At the r²SCAN level, Zn+Ta co-substituted GaN in the zinc blende structure (cation site fractions: Zn 4.17%, Ta 2.08%) (zero stress, one Ga45Zn2TaN48 special quasirandom structure (SQS)) (remark: not checked against measurements) shows an E − Ewz of 23.2 meV per formula unit.